Calculated properties

| Compound | Symmetry | System | Theory | Remark | Result | measured |
|---|---|---|---|---|---|---|
| Mg4PtZnGe2 | P-6m2 | - | HSE06 | - | lowest zone-center optical phonon frequency (negative if imaginary) -50.79 cm-1 | - |
| CsFH | C2/m | at 4.5 gigapascals | r2SCAN | - | lowest zone-center optical phonon frequency (negative if imaginary) 32.63 cm-1; average ε$_∞$ 2.429; directionally averaged long-wavelength refractive index 1.558 | - |
| CuSnO3 | Pmma | - | r2SCAN+D3(BJ) | - | E$_f$ -1.20 eV/atom | - |
| AlGaSrZn$_2$ | Imm2 | - | HSE06 | - | computed bandgap energy 0.00 eV | - |
| Cu$_3$Fe$_2$ | I4/mmm | - | PBEsol+DMFT | - | computed bandgap energy 0.00 eV | - |
| copper(II) niobate | P$\bar{1}$ | - | PBEsol | not the ground state | Debye temperature from elastic constants 447.9 K | - |
| Cd$_3$S$_4$Sn | P4/mmm | - | HSE06 | - | density of states N(E) averaged over approximately E$_F$ ± 0.2 eV 0.073 states/eV per atom; polycrystalline shear modulus in the Voigt-Reuss-Hill approximation 32.72 GPa; Hill Young's modulus E$_H$ 85.18 GPa; c$_{11}$ 105.6 GPa; c$_{12}$ 61.03 GPa; c$_{13}$ 45.09 GPa | - |
| C$_4$Nb$_3$Ta$_3$ | Amm2 | - | mBEEF | - | E$_f$ -0.16 eV/atom | - |
| AlPd$_3$ | I4/mcm | - | r2SCAN | - | E$_f$ -0.65 eV/atom | - |
| Cd$_4$MgO$_5$ | I4/m | - | LDA | - | density of states N(E) averaged over approximately E$_F$ ± 0.2 eV 0.133 states/eV per atom | - |
| KN$_2$Ta | I$\bar{4}$2d | - | r2SCAN | doubtful | m$_e$* 0.63 m0 | - |
| carborundum | P4$_2$/mnm | -1.6% (001) biaxial strain | WC | - | strain energy E$_s$ 8.833 meV atom⁻¹; average in-plane stress (tensile positive) -7.598 GPa | - |
| AsRbSn | R3m | - | r2SCAN | - | average volume per atom 33.9 Å^3/atom | - |
| F$_6$PbPd | R$\bar{3}$m | - | PET-MAD-S 1.6 (machine-learned potential) | - | E$_f$ -1.94 eV/atom | - |
| Hf$_2$In$_3$Mg$_3$Zr$_4$ | P$\bar{1}$ | - | LDA | - | density of states N(E) averaged over approximately E$_F$ ± 0.4 eV 0.841 states/eV per atom | - |
| GaIn$_2$N$_4$Sc | C2/m | +3% biaxial strain parallel to (010), zero out-of-plane strain | DD-RSH-CAM | - | computed minimum direct band gap 1.702 eV | - |
| MnCo2Sn | Fm-3m | +1.5% biaxial strain in the (001) plane | PBEsol | - | density of states N(E) averaged over approximately E$_F$ ± 0.2 eV 0.342 states/eV per atom; average electron speed at the Fermi level 5.186 10⁵ m/s; spin polarization around the Fermi energy 79.06 %; maximum site-projected spin moment 3.165 μ_B; strain energy E$_s$ 3.888 meV atom⁻¹; average in-plane stress (tensile positive) 3.368 GPa | unstrained MnCo2Sn (L2_1, Fm-3m): ordered moment = 3.6 μB (for Mn) |
| AlB$_2$N$_3$ | Cmc2$_1$ | at 12 gigapascals | AK13 | - | computed minimum direct band gap 5.592 eV | - |
| AgAu$_3$ | Fmmm | - | optB88-vdW | - | density of states N(E) averaged over approximately E$_F$ ± 0.4 eV 0.286 states/eV per atom | - |
| BiMn$_2$S | R$\bar{3}$m | - | PBEsol | - | E$_f$ -0.05 eV/atom | - |
| Zn4Bi2IBr | I-4 | - | HLE17 | - | hole effective mass m$_h$* harmonically averaged over directions 1.725 m0 | - |
| F$_6$MoNi | R$\bar{3}$ | - | MACE-MPA-0 (machine-learned potential) | - | lowest zone-center optical phonon frequency (negative if imaginary) 87.37 cm-1 | - |
| V3PtS3Se5 | P3m1 | - | vdW-DF2 | - | computed bandgap energy 0.00 eV | - |
| Cu$_2$ScSi$_2$Y | Imm2 | - | r2SCAN | - | mass density 5.061 g/cm^3; average distance from each atom to its closest neighbor 2.531 Å; cell length a 4.072 Å; lattice parameter b 14.51 Å; unit-cell edge length c 7.044 Å; average distance from Y to its 12 nearest neighbors 2.980 Å | - |
| rock-salt barium monoxide | - | +1% biaxial strain parallel to (001), zero out-of-plane strain | LDA | - | computed bandgap energy 1.72 eV | unstrained BaO (Fm-3m): band gap = 4.2 eV (single crystal) |
| Cd$_8$S$_6$SeTe | R3m | -1% [0001] uniaxial strain | r2SCAN | - | lowest zone-center optical phonon frequency (negative if imaginary) 16.89 cm-1 | - |
| PtAu | Pm-3m | - | r2SCAN | - | average volume per atom 16.4 Å^3/atom | - |
| Al$_5$W | R32 | +2.4% [1$\bar{1}$00] uniaxial strain | HSE06 | - | density of states N(E) averaged over approximately E$_F$ ± 0.2 eV 0.240 states/eV per atom; strain energy E$_s$ 4.626 meV atom⁻¹; tension-positive uniaxial stress 3.667 GPa | - |
| Ge$_5$Si$_3$ | R3m | +1.2% [11$\bar{2}$0] uniaxial strain | PBEsol | - | average volume per atom 21.8 Å^3/atom | - |
| CdLa$_3$O | Pm$\bar{3}$m | -1% [110] uniaxial strain | HSE12s | - | average volume per atom 26.4 Å^3/atom | - |
| InIrPd | C2/m | - | r2SCAN | - | mass density 14.14 g/cm^3; average distance from each atom to its closest neighbor 2.758 Å; cell length a 8.640 Å; lattice parameter b 4.089 Å; unit-cell edge length c 5.653 Å; lattice angle β of the conventional cell 103.5 deg | - |
| AuInMg | F$\bar{4}$3m | - | HSE06 | - | density of states N(E) averaged over approximately E$_F$ ± 0.2 eV 0.349 states/eV per atom; average electron speed at the Fermi level 12.24 10⁵ m/s; polycrystalline shear modulus in the Voigt-Reuss-Hill approximation 20.84 GPa; Hill Young's modulus E$_H$ 56.80 GPa; c$_{11}$ 95.62 GPa; c$_{12}$ 55.83 GPa | - |